Task: estimate the DFT-r2SCAN result for NbCF (P4/mmm, no. 123).
Answer: calculated energy gap 0.0 eV

Task: estimate the DFT-r2SCAN result for Nb4CrSi3 (I4/mcm, no. 140).
Answer: crystal density 6.89 g/cm^3, ΔE vs. competing phases 2 meV/atom, cohesive energy of the solid 6.04 eV atom⁻¹ and DOS at the Fermi level 0.40 per eV per atom